Task: estimate the PBEsol result for Cr3Ge (space group Pm-3m) (-2.25% biaxial strain in the (111) plane).
Answer: lattice constant a 3.598 Å, density 8.164 g/cm³, mean distance to the nearest neighbour 2.500 Å, shortest distance from Cr to its first shell of neighbours 2.500 Å, longest distance from Cr to its first shell of neighbours 2.588 Å and strain normal to the (111) plane 2.906 %
In experiments on unstrained Cr3Ge (cubic, Pm-3n), the density is 7.68 g/cm³.

Task: estimate the PBE result for Ge2Bi2Te5 (space group Cm, #8) ((100) biaxial strain, ε = -1%).
Answer: lattice constant a 13.78 Å, lattice constant b 6.152 Å, lattice constant c 9.661 Å, density 6.672 g/cm³, mean distance to the nearest neighbour 2.882 Å and shortest distance from Te to its first shell of neighbours 2.753 Å
In experiments on unstrained Ge2Bi2Te5 (trigonal, P-3m1), the density is 7.244 g/cm³ (calculated from lattice parameters).